Computed values

Q: What does WC give for Sr2BaBN3 (space group P4/mmm)?
A: The average volume per atom is 18.7 Å³/atom.